Calculated properties

MACE-MPA-0 (machine-learned potential) gives the (110) surface of AgInSn2 (space group P4/mmm) (9.3 Å film) a surface energy γ of 0.4 J/m^2.